First-principles data

We ran HSE on a Li_Ga center in wurtzite GaN (space group P6_3mc) (charge +1, spin 3/2, about Cs symmetry, nucleus: Ga with 4 N at 1.93 to 1.95 Å, 1.95 Å from the atom with the most spin) (remark: a lower, rearranged state exists; the ground state is unsure; the isotropic part lacks core polarization) and found that its principal ⁶⁹Ga hyperfine value (smallest in size) is -31.0 MHz, its principal ⁶⁹Ga hyperfine value (middle in size) is -32.0 MHz and its principal ⁶⁹Ga hyperfine value (largest in size) is -32.2 MHz. When a N_i center in β-Ga2O3 (space group C2/m) (charge +1, spin 1, about Cs symmetry, nucleus: Ga with 4 O at 1.79 to 2.01 Å, 2.69 Å from the atom with the most spin) is calculated with HSE (remark: the isotropic part lacks core polarization), the principal ⁶⁹Ga hyperfine value (smallest in size) is 20.5 MHz, the principal ⁶⁹Ga hyperfine value (middle in size) is 20.8 MHz and the principal ⁶⁹Ga hyperfine value (largest in size) is 36.5 MHz.